At the PBEsol level, a (11-20)-oriented surface of InGa3N2As2 (P3m1) (d_slab = 7.2 Å) shows an ionization energy of 4.91 eV.
According to r2SCAN, the (11-20) surface of LiN3 (R-3m) (6.5 Å film) has an ionization energy of 6.35 eV.
According to PBEsol, a (1 0 0)-oriented surface of CdHgS2 (P-4m2) (d_slab = 18.6 Å) has an ionization energy of 5.69 eV.
According to mBEEF, a (1 0 0)-oriented surface of In3B2PAs4 (Imm2) (d_slab = 3.8 Å) has an ionization energy of 4.53 eV.
According to rVV10, an ultrathin sheet of Hf2ZrS2Se4 (C2/m) (2-layer) has an ionization energy of 5.87 eV.
According to HSE06, a (1 0 0)-oriented surface of Pb2FeTaO6 (lead iron tantalate) (I4/m) (d_slab = 5.6 Å) (remark: not the ground state) has an ionization energy of 5.34 eV.
At the optB88-vdW level, the (010) surface of InGa2P2Sb (Imm2) (4.1 Å film) shows an ionization energy of 4.30 eV.
At the HSE06 level, a (0 1 0)-oriented surface of CdGePAs (Cc) (d_slab = 4.1 Å) shows an ionization energy of 5.86 eV.
At the r2SCAN level, a (0 0 1)-oriented surface of BaWN3 (C2/m) (d_slab = 12.4 Å) shows an ionization energy of 3.40 eV.
At the TASK level, a (0 0 1)-oriented surface of BaSnF6 (barium hexafluorostannate) (Fm-3m) (d_slab = 9.1 Å) shows an ionization energy of 9.46 eV.
At the r2SCAN+D3(BJ) level, an ultrathin sheet of HfS2 (hafnium disulfide) (R-3m) (1-layer slab) shows an ionization energy of 6.71 eV.
According to HISS+SOC, a (0 1 0)-oriented surface of PbGe2F6 (C2/m) (d_slab = 13.9 Å) has an ionization energy of 6.82 eV.
According to PBEsol, a (11-20)-oriented surface of Ba2Zn2O2SeTe (P3m1) (d_slab = 8.4 Å) has an ionization energy of 4.32 eV.
According to HSE06+SOC, Sn substituting for Rh in a sheet of RhSbS3 (1 in 8) (remark: doubtful: the cells may be in different spin or electronic states, so their differences needn't come from the stated change) has an ionization energy of 5.36 eV.
At the LDA+SOC level, an ultrathin sheet of CdI2-type hafnium diselenide (2-layer) shows an ionization energy of 5.53 eV.
At the r2SCAN level, the (010) surface of SiSn (Pnnm) (12.7 Å film, hydrogen-capped) shows an ionization energy of 4.57 eV.
At the HLE16 level, an ultrathin sheet of WSTe shows an ionization energy of 6.14 eV.
According to r2SCAN+D3(BJ)-ATM, a (1 1 0)-oriented surface of LiGaO2 (lithium gallate) (I-42d) (d_slab = 9.5 Å) has an ionization energy of 6.51 eV.
According to LDA, a (1 0 0)-oriented surface of KSnH (Ama2) (d_slab = 9.3 Å) has an ionization energy of 3.31 eV.
At the WC level, a sheet of HfSnPtS6 shows an ionization energy of 6.61 eV.
According to rev-vdW-DF2, an ultrathin sheet of PtTeCl2 (P-1) (4-layer) has an ionization energy of 6.87 eV.
At the HSE12 level, the (001) surface of VOF (P41212) (7.6 Å film) (remark: doubtful: this k-mesh is coarse for a metal) shows an ionization energy of 5.63 eV.
At the PBEsol level, the (100) surface of BeHgS2 (Pmn21) (7.4 Å film) shows an ionization energy of 6.17 eV.
According to HSE06, the (001) surface of AgNO3 (P21212) (15.3 Å film) has an ionization energy of 7.66 eV.
At the HSE06 level, a (1 0 0)-oriented surface of Zn5S4Se (I-4m2) (d_slab = 3.8 Å) shows an ionization energy of 6.53 eV.
At the r2SCAN+D3(BJ)-ATM level, a sheet of In2SeS shows an ionization energy of 6.40 eV.
According to HISS+SOC, the (010) surface of Li3TaO4 (C2/m) (6.1 Å film) has an ionization energy of 8.53 eV.
At the HSE06 level, a (0 1 0)-oriented surface of Ir2S3 (iridium(III) sulfide) (Pbcn) (d_slab = 12.0 Å) shows an ionization energy of 5.87 eV.
At the PBEsol+U level, a (0 1 0)-oriented surface of monoclinic La2MnNiO6 (d_slab = 10.8 Å) shows an ionization energy of 5.67 eV.
According to r2SCAN, a (0 1 0)-oriented surface of Cd2OS (Cm) (d_slab = 9.7 Å) has an ionization energy of 5.88 eV.
At the r2SCAN level, a (1 1 0)-oriented surface of K2OsBr6 (potassium hexabromoosmate) (C2/m) (d_slab = 17.6 Å) shows an ionization energy of 5.44 eV.
At the HSE06 level, a (1 1 0)-oriented surface of Bi2Ti2O7 (bismuth pyrotitanate) (C2/m) (d_slab = 5.6 Å) shows an ionization energy of 7.47 eV.